{"formula": "Sc2BiTe", "sg": "Pbcm", "case": "(211) surface", "xc": "GGA-PBEsol", "E_surf [J m⁻²]": 0.88}
{"formula": "rhombohedral MgZr30Sn18Si5", "sg": "R-3m", "xc": "r²SCAN", "volumetric mass density [g cm⁻³]": 7.25, "formation energy with respect to competing phases [meV/atom]": 8, "E_coh per atom [eV per atom]": 5.44, "Fermi-level density of states [per eV per atom]": 0.52}
{"formula": "trigonal Ti4VSi3 (10-12)", "sg": "P-31m", "xc": "r²SCAN", "work function Φ [eV]": 4.20}
{"formula": "Zr2PbC", "sg": "P63/mmc", "case": "(0001) surface", "xc": "GGA-PBEsol", "E_surf [J m⁻²]": 1.62}
{"formula": "Y3Pt", "sg": "Pnma", "xc": "GGA-PBEsol", "net magnetic moment μ [μB per atom]": 0.00}
{"formula": "monoclinic Bi24TiSb7Te48", "sg": "Cm", "xc": "r2SCAN+rVV10", "volumetric mass density [g cm⁻³]": 7.02, "formation energy with respect to competing phases [meV/atom]": 58, "E_coh per atom [eV per atom]": 2.77}
{"formula": "monoclinic Y5W2O12", "sg": "C2/m", "xc": "r2SCAN+U+rVV10", "cell volume per atom [A^3/atom]": 13.1}
{"formula": "MgGeO3", "sg": "Pbca", "xc": "HSE06", "net magnetic moment μ [μB per atom]": 0.00}
{"formula": "monoclinic Sc4N", "sg": "C2/c", "xc": "r2SCAN+rVV10", "E_form [eV per atom]": -0.81}
{"formula": "rhombohedral BaBi3Fe3TiO12", "sg": "R3", "xc": "r²SCAN", "equilibrium crystal shape (ECS) flatness": 1}
{"formula": "monoclinic Ca3La2Ag3VF18", "sg": "Pm", "xc": "r²SCAN", "remark": "the magnetic order is undecided", "site magnetic moment (max.) [Bohr magnetons]": 1.54, "μ_0M_s [T]": 0.06, "energy gain of the FM state over the most stable alternative spin configuration [meV per magnetic atom]": 0.0}
{"formula": "triclinic Lu7Nb8MoC16", "sg": "P-1", "xc": "r²SCAN", "cell volume per atom [A^3/atom]": 12.3}
{"formula": "orthorhombic KBaVO4 (001)", "sg": "Pnma", "xc": "r2SCAN+rVV10", "E_surf [J m⁻²]": 0.69}
{"formula": "cubic HoZr3Ir2", "sg": "Fd-3m", "xc": "r²SCAN", "K0 [GPa]": 114}
{"formula": "orthorhombic Sc2NiIn2Sn4", "sg": "Cmmm", "xc": "r2SCAN+rVV10", "theoretical band-gap energy [eV]": 0.00}
{"formula": "triclinic TiGe4O10", "sg": "P-1", "case": "put: acceptor, on: cation, density: 16, kelvin: 300, level: hse06-edges", "xc": "py-sc-fermi, on r2SCAN's energies with HSE06's band edges", "log10 of the free hole concentration in cm⁻³ at 300 K": 9.6, "Fermi energy EF above the valence band maximum at 300 K [eV]": 0.60}
{"formula": "tetragonal Ta2B (ditantalum boride)", "sg": "I4/mcm", "xc": "r²SCAN", "E_form [eV per atom]": -0.59}
{"formula": "trigonal PdTe2 (palladium ditelluride)", "sg": "P-3m1", "xc": "optB86b-vdW", "volumetric mass density [g cm⁻³]": 8.12, "formation energy with respect to competing phases [meV/atom]": -47, "Fermi-level density of states [per eV per atom]": 0.50, "measured": "density = 8.29 g/cm³ (CdI2 type, polycrystal)"}
{"formula": "orthorhombic CsBaFe4As4 (010)", "sg": "Cmmm", "xc": "RPBE", "E_ads(H) from RPBE [eV]": -0.07, "DFT-RPBE OH adsorption energy [eV]": -1.40, "relative adsorption energy Ead(H) − Ead(OH) at the RPBE level [eV]": 1.32}
{"formula": "tetragonal BaGe2P2", "sg": "P4_2mc", "xc": "the study of doping limits (r2SCAN+rVV10, against HSE06's band edges)", "n-type pinning energy below the CBM [eV]": -0.14, "p-type doping limit above the VBM [eV]": -0.09}
{"formula": "monoclinic GaZr6N3 (30-1)", "sg": "P2_1/m", "xc": "LDA", "E_surf [J m⁻²]": 1.86}
{"formula": "hexagonal DyZnAl", "sg": "P6_3/mmc", "xc": "r²SCAN", "remark": "4f levels left out", "theoretical band-gap energy [eV]": 0.00}
{"formula": "orthorhombic Nb15SiB16", "sg": "Cmm2", "case": "dilute Si dopant", "xc": "r²SCAN", "remark": "with the Si on B", "impurity solution enthalpy [eV]": -0.23, "dopant solution energy at the solubility limit [eV]": 0.98, "dopant relaxation volume [Å³]": 7.7, "solute-vacancy binding energy [eV]": 0.73}
{"formula": "triclinic La8Sc7VO24 (021)", "sg": "P-1", "xc": "r²SCAN", "E_surf [J m⁻²]": 1.24}